Compound; Symmetry; Case; Functional; Remark; Result
amorphous InGaZnO4 of low density (4.75 g/cm³); -; "O atom (bonded to 2 In and 1 Ga; 2.84 Å from the defect) at interstitial H (charge -1; as H on metal; nearest metals In at 1.9 Å, In at 2.1 Å, In at 2.8 Å, In at 2.8 Å and Zn at 2.9 Å)"; LAK on r2SCAN geometries; "such values missed their lab check; a learned potential made the glass; the structure isn't a minimum in HSE06; usually not the lowest form at this charge"; NQCC C_Q for ¹⁷O 3.87 MHz
the coincidence interface of C54 TiSi2(001) with Ti-terminated TiN(111); -; matched at 7:19 surface cells, rotated by 4.2°, TiN strained by -3.1% and -3.6%, with a the shortest axis and c the longest; r2SCAN+rVV10; "not checked against measurements; an idealized interface; the partner is strained, as a thick film wouldn't be; the interface was relaxed in a higher electronic state"; work of separation for cohesive failure in the TiSi2, leaving its interfacial layer bonded to the other side 3.40 J/m^2
a-InGaZnO (In:Ga:Zn = 5:1:6); -; O atom (bonded to 2 In and 2 Zn at 1.98 to 2.18 Å), pristine structure from quench run 3; LAK on r2SCAN geometries; "such values missed their lab check; a learned potential made the glass"; NQCC C_Q for ¹⁷O 3.85 MHz
HI* → H* + I* on Cu(111); -; -; rev-vdW-DF2; "this method missed its lab check; the path may rise further; only an estimate, as no saddle converged"; "activation energy from the adsorbed reactant 0.01 eV; transition-state level on the energy profile, with the gas-phase reactant as zero -0.32 eV"
0.25 ML O(hcp)/Ru(0001)-(2×2); -; "C atom (in C5O5W; bonded to O and W; one of 3 alike) of reacted W(CO)6 (split into C5O5W (on Ru) and CO (on Ru)), adsorption density 0.99 nm⁻²"; PBEsol ΔSCF on r2SCAN+rVV10 geometries; "its lab check passed, but had no case like this; other products may be lower"; C 1s core-level binding energy relative to EF (calibrated against one experimental peak) 285.79 eV
HI + O → OH + I (all species adsorbed on Si-terminated PtSi(011), unit cell with b < a < c); -; -; rev-vdW-DF2; the surface itself rearranges; "d(I–H) at the transition state for the bond being cleaved 1.70 angstrom; dTS(H-O), forming bond 1.63 angstrom; ν_imag of the transition state (magnitude, slab frozen) 33 cm⁻¹; net Bader charge on the adsorbate in the activated complex -1.51 e; change in forward activation energy on including zero-point energy 0.00 eV"
AlRu; Pm-3m; freestanding 0.43-nm-thick (111)-oriented thin film, 5 atomic layers, symmetric Al termination; RPBE on rescaled r2SCAN geometries; functionals differ widely on its moments; density of states at the Fermi level 0.940 states/(eV atom)
Y-substituted anatase TiO2 with 4 Y on the Ti sublattice and 2 vacancies on the O sublattice per 8 f.u.; -; lowest-energy config. found, stress = 0, SG C2/c; r2SCAN+rVV10; "not checked against measurements; the anatase cell is probably only metastable; the anatase cell is partly reconstructed"; "mean bond distance around Ti 1.824 angstrom; effective CN of Ti atoms 4; mean bond distance around Y 2.258 angstrom; effective CN of Y atoms 5.9"
a-InZnO (In:Zn = 1:3); -; "Zn atom (neighbours O at 1.92, 1.94 and 1.98 Å; H at 1.68 Å; nearest metal Zn at 2.80 Å; 1.68 Å from the defect) at an O vacancy holding two H (charge +1; as two H on metals; the missing O was bonded to 1 In and 3 Zn; nearest metals Zn at 1.9 Å, Zn at 2.1 Å, Zn at 2.2 Å, In at 2.4 Å and Zn at 3.0 Å)"; LAK on r2SCAN geometries; "a learned potential made the glass; the structure isn't a minimum in HSE06; the isotropic part lacks core polarization; this form is never the stable one in HSE06"; "isotropic ⁶⁷Zn hyperfine coupling constant -4.9 MHz; smallest-magnitude principal value of the ⁶⁷Zn hyperfine tensor 11.3 MHz; zinc-67 principal hyperfine parameter A of intermediate magnitude -12.2 MHz; principal value of A(⁶⁷Zn) with the largest magnitude -13.8 MHz"
monoclinic ZrO2, space group P21/c, doped with magnesium (3.12% of cation sites) and containing 1.56% compensating oxygen vacancies; -; epitaxially strained to the (001) plane of the polar phase at +3% biaxial strain, in its own lowest-energy orientation, single Zr31MgO63 SQS; r2SCAN+rVV10; -; "average effective coordination number of Mg 5.6; mean bond length around Mg 2.122 angstrom; average effective coordination number of Zr 6.6; mean bond length around Zr 2.143 angstrom; average effective coordination number of O 3.4; mean bond length around O 2.145 angstrom"
Al2O3 film on the GaN(0001) substrate; -; mean line of the regular Ga atoms inside the GaN in a stack; PBEsol ΔSCF on HSE06 geometries; "one small model of the interface; the glass has partly ordered"; Ga 2p binding-energy shift from gaseous GaCl3, with the solid referenced to the VBM of GaN and the gas to the vacuum level -10.21 eV
(111) surface of iridium with 25% of its fcc hollows occupied by oxygen in a 2×2 superstructure; -; In atom (bonded to 3 C, and to 3 Ir of the surface) of intact adsorbed InMe3, adsorption density 0.98 nm⁻²; PBEsol ΔSCF on r2SCAN+rVV10 geometries; "its lab check passed, but had no case like this; its calibration, in a metal, may not carry over; at best metastable, as a reacted form is lower"; In 3d5/2 core-level binding energy relative to EF (calibrated against one experimental peak) 442.59 eV
the gas-phase dissociative ionization e⁻ + PtBr4 → PtBr3⁺ + Br + 2 e⁻; -; -; r2SCAN-D4//ωB97X-D3(BJ); "not checked against measurements; a ground state's spin is unsure"; thermodynamic threshold energy at 0 K 11.44 eV
Ir3LuB2; P6/mmm; -; PBEsol; "not checked against measurements; the lattice has imaginary phonons at 295 K in one or more functionals"; "ballistic conductance per unit area across the (0001) plane 0.728 ×10¹⁵ S/m²; ballistic conductance per unit area across the (10-10) plane 0.330 ×10¹⁵ S/m²; ballistic conductance per unit area across the (11-20) plane 0.332 ×10¹⁵ S/m²; ballistic conductance per unit area across the (10-11) plane 0.653 ×10¹⁵ S/m²; orientation-averaged ballistic conductance per unit area 0.502 ×10¹⁵ S/m²"
an O vacancy with added 2 F near the interface of amorphous HfO2 on amorphous InGa3Zn2O8; -; 5.8 Å into the amorphous HfO2 from interface 1; HISS; "one site in one model; a lower structure may be missing; not checked against measurements"; "binding energy of 2 F relative to free atoms (positive = bound), with the Fermi level at the valence band maximum of amorphous InGa3Zn2O8 2.46 eV; total binding energy with respect to 2 isolated F atoms (positive = stable), Fermi level at the middle of the a-InGa3Zn2O8 band gap 6.27 eV; passivation energy gain relative to 2 free F atoms (positive = bound), for the Fermi level at EC in a-InGa3Zn2O8 10.08 eV"
Ta; Im-3m; freestanding [111]-oriented nanowire, 0.49 nm in diameter,, periodic cell containing 3 atoms; PBEsol on rescaled r2SCAN geometries; functionals differ widely on its moments; density of states at the Fermi level 1.46 states/(eV atom)
C2H6 on the 2×1 reconstructed Si(100) surface terminated by one F per dimer atom; -; molecularly adsorbed at 0.85 per nm²; ωB97M-V//r2SCAN+rVV10; not checked against measurements; Ead (negative values indicate attraction to the surface) -0.20 eV
4H-SiC(0001), with one H on each top Si atom, after adsorbing 6.1 O per nm²; -; 0.98 nm^2 surface supercell; r2SCAN+rVV10; "a rebuilt layer, which a real surface needn't reach; on the hexagonally stacked one of this polytype's two terraces; this coverage is unstable against its neighbours, or a lower structure was missed"; number of back bonds broken in the simulation cell 50
reaction cyclo[C(CH2CH3)(O)CHCHCHCHCH]* → PhEt* + O* on Mo(321); -; PhEt: ethylbenzene; harmonic transition-state theory on r2SCAN+rVV10//rev-vdW-DF2; the same calculation in rev-vdW-DF2 missed its lab check on barriers; "log10 kf(200 °C) in s⁻¹ 9.3; log10 kf(300 °C) in s⁻¹ 9.9; log10 kf(400 °C) in s⁻¹ 10.3; common logarithm of the rate constant of the back reaction in s⁻¹ per site, at 300 °C and unit coverages -5.1"
Y2CoGa8; P4/mmm; r2SCAN structure; r2SCAN with spin–orbit coupling; -; "ρλ along the a axis at constant λ 11.4 ×10⁻¹⁶ Ω m²; ρ₀λ product along c (constant mean free path approximation) 31.8 ×10⁻¹⁶ Ω m²; resistivity times electron mean free path (same λ for all states, from the directional mean of the conductivity) 14.5 ×10⁻¹⁶ Ω m²"
diamond-cubic Ge; -; substitutional Co (CoGe), total magnetic moment 0 μB for q = +1 and 1 μB for q = 0; HISS; "may be a broken-symmetry spin state; one charge would lose its carrier to a band; this level is far from its measurements; such values missed their lab check"; "relaxation energy in charge state +1, from the equilibrium geometry of charge state 0 0.05 eV; Huang–Rhys factor in charge state +1, starting from the geometry of charge state 0 2.4; accepting-mode phonon energy ħΩ for charge state +1, along the +1/0 configuration coordinate 19 meV; relaxation energy in charge state 0, from the equilibrium geometry of charge state +1 0.05 eV; Huang–Rhys factor in charge state 0, starting from the geometry of charge state +1 2.5; accepting-mode phonon energy ħΩ for charge state 0, along the +1/0 configuration coordinate 20 meV"
m-HfO2; -; P substitutional on Hf (PHf), q = -1, P relaxed off-site, no electron–phonon scattering, defect density 1e20 cm⁻³, isotropic average; r2SCAN + T-matrix and Boltzmann transport; "this method missed its lab check on dopants that give free carriers; the defect's scattering is probably a little low; the host's anharmonic force constants fit less well than usual"; "reduction in lattice thermal conductivity at room temperature 16 %; additional thermal resistivity at room temperature 15 m K/kW"
thermal ALD of CoSi2 on Si-terminated CoSi2(111) from Co(CO)3(NO), then SiH3N(CH3)2; -; doses: 10 Pa for 2 s then 100 Pa for 10 s, with 5 s purges; a mean-field microkinetic model on RPBE//rev-vdW-DF2 (worse than guessing on published processes); "this model missed its lab check; the model has no sink for the precursor's carbon, so any that stays limits growth; saturation is unsure, as dense layers rebuild the surface; no growth of CoSi2; that may be false, as this functional puts deposition too far uphill"; "net Co growth per cycle at 100 °C 0.00 atoms/nm²; net Si growth per cycle at 100 °C 0.00 atoms/nm²; net Co growth per cycle at 200 °C 0.00 atoms/nm²; net Si growth per cycle at 200 °C 0.00 atoms/nm²; net Co growth per cycle at 300 °C 0.00 atoms/nm²; net Si growth per cycle at 300 °C 0.00 atoms/nm²"
gaseous SiCl2(OiPr); -; name: dichloro(isopropoxo)silicon; binary-encounter-Bethe (BEB) theory on Hartree-Fock orbitals with an ωB97M-V threshold; not checked against measurements; "total electron impact ionisation cross-section at 10 eV 0.208 Å²; total electron impact ionisation cross-section at 12 eV 0.441 Å²; total electron impact ionisation cross-section at 15 eV 1.66 Å²; total electron impact ionisation cross-section at 20 eV 5.52 Å²; total electron impact ionisation cross-section at 30 eV 11.3 Å²; total electron impact ionisation cross-section at 50 eV 16.4 Å²"